DFT results

a shorted capacitor of polar (Pca21) HfO2 (111) between Ru(0001) electrodes, 10 cation planes thick, hcp Ru strained to fit the film, abrupt single-domain model, polarization counted from cubic fluorite
functional: r2SCAN+rVV10
remark: not checked against measurements
out-of-plane zero-field polarization of the structure in the film's middle (counted from cubic fluorite): 33.5 μC/cm²
electric displacement field in the film's middle: 34.0 μC/cm²
out-of-plane strain in the film's middle (relative to the bulk at the same in-plane lattice): 0.0 %
mean out-of-plane polar cation-anion offset in the bulk: 0.17 Å